{"formula": "magnesium manganese tungsten oxide Mg2MnWO6", "sg": "P21/c, #14", "case": "(001)-layered antiferromagnetic order", "xc": "PBEsol", "magnetic moment per atom [μB per atom]": 0.00}
{"formula": "intermetallic Ni3In", "sg": "Pm-3m, #221", "case": "[001], [110] shear strain component = +4.5%", "xc": "r2SCAN", "magnetic moment per atom [μB per atom]": 0.23}